Simulation summary

| compound | system | theory | remark | result |
|---|---|---|---|---|
| surface reaction CHCHCHCHCCH* + O* ⟶ CHCCHCHCCH* + OH* on the Mo(111) slab | - | harmonic transition-state theory on RPBE//rev-vdW-DF2 | - | log10 of the forward rate constant in s⁻¹ (200 °C, per site at unit coverages) 0.3; log10 of the forward rate constant in s⁻¹ (300 °C, per site at unit coverages) 2.5; log10 of the forward rate constant in s⁻¹ (400 °C, per site at unit coverages) 4.1; log10 of the backward rate constant in s⁻¹ (300 °C, per site at unit coverages) -1.7 |
| WCl2_ads → WCl_ads + Cl_ads on silicon-terminated tetragonal WSi2(112) | - | harmonic transition-state theory on optB88-vdW//rev-vdW-DF2 | the same calculation in rev-vdW-DF2 missed its lab check on barriers | log10 of the forward rate constant in s⁻¹ (200 °C) 12.4; log10 of the forward rate constant in s⁻¹ (300 °C) 12.4; log10 of the forward rate constant in s⁻¹ (400 °C) 12.4; log10 of the backward rate constant in s⁻¹ (300 °C, per site at unit coverages) 8.5 |
| the reaction Mo((CH3)3CN)(N(CH3)2)* → Mo(N(CH3)2)* + (CH3)3CN* on Si-terminated Mo5Si3(110) | - | harmonic transition-state theory on r²SCAN+rVV10//rev-vdW-DF2 | the same calculation in rev-vdW-DF2 missed its lab check on barriers; a ligand is bound by another atom than usual; no saddle was found on the path | log10 of the forward rate constant in s⁻¹ (200 °C) 9.7; log10 of the forward rate constant in s⁻¹ (300 °C) 10.8; log10 of the forward rate constant in s⁻¹ (400 °C) 11.5 |
| surface reaction CCH2CH2C* + O* ⟶ CCH2CHC* + OH* on the Ir(211) slab | - | harmonic transition-state theory on optB88-vdW//rev-vdW-DF2 | the same calculation in rev-vdW-DF2 missed its lab check on barriers | log10 of the forward rate constant in s⁻¹ (200 °C, per site at unit coverages) 0.0; log10 of the forward rate constant in s⁻¹ (300 °C, per site at unit coverages) 2.3; log10 of the forward rate constant in s⁻¹ (400 °C, per site at unit coverages) 3.9; log10 of the backward rate constant in s⁻¹ (300 °C, per site at unit coverages) 4.0 |
| reaction Zn(hfac)* → Zn* + hfac* on Ru(0001) | hfac: hexafluoroacetylacetonate | harmonic transition-state theory on rev-vdW-DF2 | this method missed its lab check on barriers; the saddle has no imaginary mode on a rigid slab; an earlier saddle may be higher | log10 of the forward rate constant in s⁻¹ (200 °C) 11.9; log10 of the forward rate constant in s⁻¹ (300 °C) 12.1; log10 of the forward rate constant in s⁻¹ (400 °C) 12.2; log10 of the backward rate constant in s⁻¹ (300 °C, per site at unit coverages) 10.6 |
| elementary step cyclo[C(CH3)(SiI3)CHCHCHCH]* → C5H4Me* + SiI3* on the silicon-terminated PtSi(011) surface (cell with b < a < c) | - | harmonic transition-state theory on r²SCAN+rVV10//rev-vdW-DF2 | the same calculation in rev-vdW-DF2 missed its lab check on barriers | log10 of the forward rate constant in s⁻¹ (200 °C) 0.6; log10 of the forward rate constant in s⁻¹ (300 °C) 3.0; log10 of the forward rate constant in s⁻¹ (400 °C) 4.7; log10 of the reaction probability per collision from the gas (300 °C) 0.0 |
| dissociation step *cyclo[CH(SiI3)CHCHCHCH] → *C5H5 + *SiI3 on TiSi2(021) (C49 phase, Si-terminated, axes a < c < b) | - | harmonic transition-state theory on RPBE//rev-vdW-DF2 | the reactant is unbound in this method, so this means little | log10 of the forward rate constant in s⁻¹ (200 °C) 3.1; log10 of the forward rate constant in s⁻¹ (300 °C) 5.1; log10 of the forward rate constant in s⁻¹ (400 °C) 6.4 |
| elementary step CH3CH* + * → CH3C* + H* on Pt(111) | - | harmonic transition-state theory on optB88-vdW//rev-vdW-DF2 | the same calculation in rev-vdW-DF2 missed its lab check on barriers | log10 of the forward rate constant in s⁻¹ (200 °C) 10.6; log10 of the forward rate constant in s⁻¹ (300 °C) 10.9; log10 of the forward rate constant in s⁻¹ (400 °C) 11.2; log10 of the backward rate constant in s⁻¹ (300 °C, per site at unit coverages) 3.5 |
| Al(CH3)BrCl(ads) → Al(CH3)Br(ads) + Cl(ads) on Al-terminated Al3Ta(110) | - | harmonic transition-state theory on r²SCAN+rVV10//rev-vdW-DF2 | the same calculation in rev-vdW-DF2 missed its lab check on barriers; no saddle was found on the path | log10 of the forward rate constant in s⁻¹ (200 °C) 8.0; log10 of the forward rate constant in s⁻¹ (300 °C) 9.0; log10 of the forward rate constant in s⁻¹ (400 °C) 9.8; log10 of the reaction probability per collision from the gas (300 °C) 0.0 |
| elementary step CHCHO* + * → C2H2* + O* on Rh(211) | - | harmonic transition-state theory on optB88-vdW//rev-vdW-DF2 | the same calculation in rev-vdW-DF2 missed its lab check on barriers | log10 of the forward rate constant in s⁻¹ (200 °C) 5.0; log10 of the forward rate constant in s⁻¹ (300 °C) 6.3; log10 of the forward rate constant in s⁻¹ (400 °C) 7.2; log10 of the backward rate constant in s⁻¹ (300 °C, per site at unit coverages) 2.3 |
| elementary step AlH(CH3)2F* → AlH(CH3)2* + F* on the Al-terminated (110) surface of γ-TiAl | - | harmonic transition-state theory on optB88-vdW//rev-vdW-DF2 | the same calculation in rev-vdW-DF2 missed its lab check on barriers | log10 of the forward rate constant in s⁻¹ (200 °C) 5.0; log10 of the forward rate constant in s⁻¹ (300 °C) 6.2; log10 of the forward rate constant in s⁻¹ (400 °C) 7.0; log10 of the backward rate constant in s⁻¹ (300 °C, per site at unit coverages) 10.5 |
| Si2H6* + F* -> SiH3SiH2* + HF* step on the Si-terminated NbSi2(10-12) slab | - | harmonic transition-state theory on rev-vdW-DF2 | this method missed its lab check on barriers | log10 of the forward rate constant in s⁻¹ (200 °C, per site at unit coverages) -1.7; log10 of the forward rate constant in s⁻¹ (300 °C, per site at unit coverages) 1.0; log10 of the forward rate constant in s⁻¹ (400 °C, per site at unit coverages) 2.9; log10 of the backward rate constant in s⁻¹ (300 °C, per site at unit coverages) 4.8 |
| dissociation of adsorbed CH4 into adsorbed CH3 and an adsorbed H atom on Ni-terminated δ-Ni2Si(100) (axes b < a < c) | - | harmonic transition-state theory on optB88-vdW//rev-vdW-DF2 | the same calculation in rev-vdW-DF2 missed its lab check on barriers | log10 of the forward rate constant in s⁻¹ (200 °C) 3.6; log10 of the forward rate constant in s⁻¹ (300 °C) 5.1; log10 of the forward rate constant in s⁻¹ (400 °C) 6.1; log10 of the backward rate constant in s⁻¹ (300 °C, per site at unit coverages) 9.2; log10 of the reaction probability per collision from the gas (300 °C) -6.4 |
| *AlFI → *AlI + *F on the Al/Rh-terminated RhAl(110) facet | - | harmonic transition-state theory on r²SCAN+rVV10//rev-vdW-DF2 | the same calculation in rev-vdW-DF2 missed its lab check on barriers; a pose with a barely broken bond is lower | log10 of the forward rate constant in s⁻¹ (200 °C) 0.8; log10 of the forward rate constant in s⁻¹ (300 °C) 2.9; log10 of the forward rate constant in s⁻¹ (400 °C) 4.3 |
| *Hf(NH2)Cl3 → *Hf(NH2)Cl2 + *Cl on the Hf/N-terminated HfN(100) facet | - | harmonic transition-state theory on RPBE//rev-vdW-DF2 | the program warned about an electronic state | log10 of the forward rate constant in s⁻¹ (200 °C) 1.4; log10 of the forward rate constant in s⁻¹ (300 °C) 3.4; log10 of the forward rate constant in s⁻¹ (400 °C) 4.9; log10 of the backward rate constant in s⁻¹ (300 °C, per site at unit coverages) 7.5 |
| SiHOCH3(ads) → CH3O(ads) + SiH(ads) on HfSi(210) (Si termination, cell axes b < c < a) | - | harmonic transition-state theory on RPBE//rev-vdW-DF2 | - | log10 of the forward rate constant in s⁻¹ (200 °C) 10.3; log10 of the forward rate constant in s⁻¹ (300 °C) 10.9; log10 of the forward rate constant in s⁻¹ (400 °C) 11.2; log10 of the backward rate constant in s⁻¹ (300 °C, per site at unit coverages) 9.1 |
| CH3CO(ads) → CH3C(ads) + O(ads) on Al-terminated RuAl(100) | - | harmonic transition-state theory on r²SCAN+rVV10//rev-vdW-DF2 | the same calculation in rev-vdW-DF2 missed its lab check on barriers | log10 of the forward rate constant in s⁻¹ (200 °C) 4.4; log10 of the forward rate constant in s⁻¹ (300 °C) 5.8; log10 of the forward rate constant in s⁻¹ (400 °C) 6.7; log10 of the backward rate constant in s⁻¹ (300 °C, per site at unit coverages) 8.5 |
| MoO2(HBr)(NH)* dissociation to MoO2(NH)* + HBr* on β-Mo2N(001) (Mo/N termination) | - | harmonic transition-state theory on r²SCAN+rVV10//rev-vdW-DF2 | the same calculation in rev-vdW-DF2 missed its lab check on barriers; only an estimate, as no saddle converged | log10 of the forward rate constant in s⁻¹ (200 °C) 6.9; log10 of the forward rate constant in s⁻¹ (300 °C) 8.0; log10 of the forward rate constant in s⁻¹ (400 °C) 8.8; log10 of the backward rate constant in s⁻¹ (300 °C, per site at unit coverages) 6.5 |
| SiH2OC(CH3)(CHC(CH3)(O))(a) → acac(a) + SiH2(a) on NiSi (111) with Ni/Si termination | acac: acetylacetonate | harmonic transition-state theory on rev-vdW-DF2 | this method missed its lab check on barriers; a lower path, on which other bonds change too, may exist | log10 of the forward rate constant in s⁻¹ (200 °C) 3.5; log10 of the forward rate constant in s⁻¹ (300 °C) 5.3; log10 of the forward rate constant in s⁻¹ (400 °C) 6.7; log10 of the backward rate constant in s⁻¹ (300 °C, per site at unit coverages) 3.6 |
| decomposition of surface-bound CH2NH2 to surface-bound CH2 and NH2 on silicon-terminated NiSi2(111) | - | harmonic transition-state theory on RPBE//rev-vdW-DF2 | - | log10 of the forward rate constant in s⁻¹ (200 °C) 1.8; log10 of the forward rate constant in s⁻¹ (300 °C) 3.7; log10 of the forward rate constant in s⁻¹ (400 °C) 5.0; log10 of the backward rate constant in s⁻¹ (300 °C, per site at unit coverages) 1.4 |
| the reaction CH3CN* → CH2CN* + H* on Ni(111) | - | harmonic transition-state theory on r²SCAN+rVV10//rev-vdW-DF2 | the same calculation in rev-vdW-DF2 missed its lab check on barriers | log10 of the forward rate constant in s⁻¹ (200 °C) 4.0; log10 of the forward rate constant in s⁻¹ (300 °C) 5.5; log10 of the forward rate constant in s⁻¹ (400 °C) 6.7; log10 of the backward rate constant in s⁻¹ (300 °C, per site at unit coverages) 7.2; log10 of the reaction probability per collision from the gas (300 °C) 0.0 |
| reaction Al(N(CH3)2)2(iPr-amd)* → Al(N(CH3)2)(iPr-amd)* + N(CH3)2* on Al/Ni-terminated NiAl(110) | iPr-amd: N,N'-diisopropylacetamidinate | harmonic transition-state theory on optB88-vdW//rev-vdW-DF2 | the same calculation in rev-vdW-DF2 missed its lab check on barriers | log10 of the forward rate constant in s⁻¹ (200 °C) 9.0; log10 of the forward rate constant in s⁻¹ (300 °C) 9.5; log10 of the forward rate constant in s⁻¹ (400 °C) 9.9; log10 of the backward rate constant in s⁻¹ (300 °C, per site at unit coverages) 6.3; log10 of the reaction probability per collision from the gas (300 °C) 0.0 |
| reaction Cu(dmap)* → Cu(CH3N(CH3)CH2C(CH3)O)* + H* on Al-terminated θ-CuAl2(001) | dmap: 1-dimethylamino-2-propoxide | harmonic transition-state theory on r²SCAN+rVV10//rev-vdW-DF2 | the same calculation in rev-vdW-DF2 missed its lab check on barriers; the barrier may be too low, as DFT didn't follow the whole path | log10 of the forward rate constant in s⁻¹ (200 °C) -4.5; log10 of the forward rate constant in s⁻¹ (300 °C) -1.3; log10 of the forward rate constant in s⁻¹ (400 °C) 1.0; log10 of the backward rate constant in s⁻¹ (300 °C, per site at unit coverages) 3.5 |
| conversion of adsorbed MoF6 and adsorbed SiI3 into adsorbed MoF5 and adsorbed SiFI3 on Si-terminated Mo3Si(110) | - | harmonic transition-state theory on optB88-vdW//rev-vdW-DF2 | the same calculation in rev-vdW-DF2 missed its lab check on barriers; further bonds break past the saddle | log10 of the forward rate constant in s⁻¹ (200 °C, per site at unit coverages) -2.9; log10 of the forward rate constant in s⁻¹ (300 °C, per site at unit coverages) -0.3; log10 of the forward rate constant in s⁻¹ (400 °C, per site at unit coverages) 1.5; log10 of the backward rate constant in s⁻¹ (300 °C, per site at unit coverages) -7.9 |
| the reaction SiH3OC(CH3)(CHC(CH3)(O))* → acac* + SiH3* on Ru/Si-terminated CsCl-type RuSi(110) | acac: acetylacetonate | harmonic transition-state theory on r²SCAN+rVV10//rev-vdW-DF2 | the same calculation in rev-vdW-DF2 missed its lab check on barriers; a lower, chelated state may have been missed; it probably has a faster way to split | log10 of the forward rate constant in s⁻¹ (200 °C) 4.0; log10 of the forward rate constant in s⁻¹ (300 °C) 5.6; log10 of the forward rate constant in s⁻¹ (400 °C) 6.7 |
| the reaction Al(Me-amd)I2* → AlI2* + Me-amd* on Al/Co-terminated CoAl(110) | Me-amd: N,N'-dimethylacetamidinate | harmonic transition-state theory on rev-vdW-DF2 | this method missed its lab check on barriers; an adsorbate has partly split; close to its periodic image, so may depend on the cell's size; only an estimate, as no saddle converged; further bonds break past the saddle | log10 of the forward rate constant in s⁻¹ (200 °C) -16.7; log10 of the forward rate constant in s⁻¹ (300 °C) -11.9; log10 of the forward rate constant in s⁻¹ (400 °C) -8.6 |
| decomposition of surface-bound CHNH2 to surface-bound NH2 and CH on silicon-terminated TaSi2(10-12) | - | harmonic transition-state theory on rev-vdW-DF2 | this method missed its lab check on barriers; the surface itself rearranges | log10 of the forward rate constant in s⁻¹ (200 °C) 3.7; log10 of the forward rate constant in s⁻¹ (300 °C) 5.4; log10 of the forward rate constant in s⁻¹ (400 °C) 6.6 |